amorphous indium gallium zinc oxide with an atomic ratio of In:Ga:Zn = 2:1:3, Zn atom (bonded to 4 O; 3.13 Å from the defect) at an O vacancy holding one H (charge -1; as H on metal; the missing O was bonded to 2 In and 1 Ga; nearest metals Ga at 2.0 Å, In at 2.4 Å, In at 2.4 Å, Zn at 3.1 Å and Ga at 3.1 Å) by HSE06 on r2SCAN geometries (remark: such values missed their lab check; a learned potential made the glass; it may ionize in a larger cell; metals trap two of the electrons, and in HSE06 such forms are almost never as stable as charge +1; includes a lasting rearrangement of the glass) => quadrupole coupling C_Q of ⁶⁷Zn 26.5 MHz
bond-breaking step that turns adsorbed SiClF$_{3}$ into adsorbed SiClF$_{2}$ plus fluorine adatom on Co/Si-terminated CoSi$_{2}$(110) by r2SCAN+rVV10//rev-vdW-DF2 (remark: not checked against measurements) => reaction energy (each species adsorbed separately) -0.46 eV
Si dangling bond (backed by three O) with Sb in place of the Si near the interface of SiO2 on Si0.75Ge0.25(110) strained to Si, 4.3 Å into the amorphous SiO2 from interface 2 by HSE06 (remark: one site in one model) => net spin moment (charge state 0) 0.00 μB, length of the Sb atom's shortest bond, to O (charge state 0) 1.906 Å, intrinsic atomic orbital (IAO) charge of the Sb atom (charge state 0) 1.58 e
adsorbate-free Ru(0001), gain peak (mostly the antisymmetric deformation of CH3 bonded to C; the higher in wavenumber of 2 such) in the infrared difference spectrum (after less before, reacting groups only, field normal to the surface, 20 cm-1 line width) of the step SiH3(NiPr2) → SiH3* + NiPr2*, 1.0 nm² cell by r2SCAN+rVV10 (remark: such values missed their lab check in r2SCAN+rVV10; the product may have lower forms) => harmonic wavenumber 1485 cm-1
Hf-O bond-breaking reaction in aqueous etching of Hf silicate by the F⁻ ion (cluster model HfF$_{3}$-OSi(OH)$_{3}$), 3 further explicit waters, etchant at 1 mol/L, a path on which the metal first binds the new group by r2SCAN-D4/SMD//B3LYP-D4 (remark: this method missed its lab check; the change with temperature is unreliable; the metal has fewer neighbors than in many solids, so may react far more easily than its film; the metal may hold too few waters; ωB97M-V's barriers on metals are below measured ones; forms with a further bridge, which can be much lower, were left out) => log10 of the Eyring rate per bond in s⁻¹ (80 °C, 1 mol/L of etchant) 5.4
defect complex of an oxygen vacancy and an added hydrogen atom near the a-La$_{2}$O$_{3}$/a-SiO$_{2}$ heterointerface, 2.4 Å into the amorphous La2O3 from interface 1 by r²SCAN (remark: one site in one model; a lower electronic state wasn't relaxed; includes a wider rearrangement of the stack; not checked against measurements) => binding energy (positive if bound) relative to a free H atom (Fermi level at the CBM of amorphous La2O3) 3.54 eV
bare, unpassivated (100) TiN, Co atom (in C6H5CoO; bonded to 6 C, and to Ti of the surface) of the adsorbed product of the step CoCp(CO)2 → Co(C5H5)(CO)* + CO*, coverage 0.86 per nm² by r2SCAN on r2SCAN+rVV10 geometries (remark: the product may have lower forms) => Bader charge of Co (ground state) 0.24 e, Bader charge of Co (with the core hole, counting its charge) 0.21 e, adsorbate's gain of Bader electrons with the core hole (which overstates the charge transfer) 0.80
ordered Hf$_{0.5}$Zr$_{0.5}$O$_{2}$ (Pc, no. 7), La–F complex (LaHf–FO), polar orthorhombic phase, Hf and Zr in alternate (001) planes, charge +1, spin 1/2, on the O site with 1 Hf and 2 Zr at a mean 2.11 Å, about C1 symmetry, nucleus: La with 7 O at 2.29 to 2.98 Å and 1 F at 2.45 Å, part of the defect, 2.32 Å from the atom with the most spin by HSE06 (remark: a lower, rearranged state exists; the isotropic part lacks core polarization) => isotropic ¹³⁹La hyperfine coupling a 111 MHz, axial ¹³⁹La hyperfine coupling b (A∥ = a + 2b) 47.8 MHz
initial complex formed between MoI$_{4}$ and Si$_{2}$H$_{6}$ in the gas phase before the oxidative-addition step that yields Mo(SiH$_{3}$)$_{2}$I$_{4}$, triplet by r2SCAN-D4//ωB97X-D3(BJ) (remark: not checked against measurements) => enthalpy at 298 K relative to the separated reactants -3.9 kJ/mol
amorphous indium gallium zinc oxide with an atomic ratio of In:Ga:Zn = 2:3:1, O atom (neighbours Ga at 1.87 Å (which has 5 O), Ga at 1.92 Å (5 O), Ga at 2.06 Å (5 O), Ga at 2.14 Å (5 O)), defect-free, quenched sample 3, 1 eV broadening, energy scale calibrated to ZnO's measured peak by LAK with a full core hole on r2SCAN geometries (remark: such values missed their lab check; a learned potential made the glass) => onset of the O K-edge absorption (where the cross-section reaches 0.25 Mb) 533.35 eV, centroid of the O K-edge absorption (over 528 to 548 eV) 539.14 eV, peak energy of the O K-edge absorption (1st of 3 peaks) 535.3 eV, peak energy of the O K-edge absorption (2nd of 3 peaks) 538.2 eV, peak energy of the O K-edge absorption (3rd of 3 peaks) 541.4 eV
InGaZnO4 (P2/m), Hf on In's site next to W on In's site, with its cations ordered, on the In site with 6 O neighbours at a mean 2.19 Å and the In site with 6 O neighbours at a mean 2.19 Å, net spin 1 μB at charge +3 and 2 μB at charge +2, in a metastable form at charge +2 by r²SCAN (remark: the pair isn't bound at some charges; such barriers missed their lab check, and real ones can be far lower) => classical capture barrier from the configuration-coordinate curves (hole capture at charge +2) 0.30 eV
Ge-Si bond oxidation of the SiGe model cluster Ge(OH)$_{3}$-SiH$_{3}$ by aqueous peroxyacetic acid/HF, 3 further explicit waters, etchant at 1 mol/L, its parts already together, multistep oxidation by ωB97M-V/C-PCM//B3LYP-D4 (remark: this method missed its lab check; the vibrations don't confirm a saddle) => Gibbs energy of the eighth transition state relative to the separated reactants (H transfer, 25 °C) -1.8 kJ/mol
monolayer NbOClBr (NbOI$_{2}$ type, ordered Cl/Br bridges, metals paired across the chlorine bridges), in a form with the cell's two metals shifted opposite ways, on its own relaxed lattice by GGA-PBEsol (remark: not checked against measurements) => energy relative to the polar form 4.4 meV per 8-atom cell
antipolar Pbca Hf$_{0.5}$Zr$_{0.5}$O$_{2}$ (001) slab in vacuum (6 cation layers), indexed on a 10.0 × 5.2 × 5.1 Å cell, Hf and Zr in alternate planes, bare, doped with 1 Ti for Hf per 53 Å² cell, dopants in the second cation layer by LDA on r2SCAN+rVV10 geometries (remark: not checked against measurements; includes a lasting rearrangement of the host) => solution energy (taking up rutile TiO2 and giving off monoclinic HfO2) 0.338 eV per Ti, change on doping in the vacuum-level step (face near the dopants minus far face) 0.71 eV
aluminum-doped ZrO$_{2}$, monoclinic P21/c polymorph, 12.5% cation-site substitution, 3.12% of O sites vacant as compensation, clamped to the polar phase's (001) plane at -2% biaxial strain, in its own lowest orientation, one quasi-random Zr28Al4O62 cell by LDA (remark: not checked against measurements; the polar phase is strongly distorted) => energy relative to the polar Pca21 film -28.7 meV per formula unit
wurtzite AlN (P6$_{3}$mc, no. 186), Pt substituting for Al (PtAl), net spin 1 μB at charge +2 and 2 μB at charge +1 by HISS (remark: such barriers missed their lab check, and real ones can be far lower) => Marcus capture barrier (hole capture at charge +1) 0.02 eV